According to MACE-MPA-0 (machine-learned potential), a (100)-oriented HfSiTe surface in P4/nmm (7.3 Å film) has a surface formation energy of 1.36 J m⁻².
At the Stillinger-Weber (force field) level, ZnHgSe$_{2}$ in P3m1 shows a bulk modulus B of 59 GPa.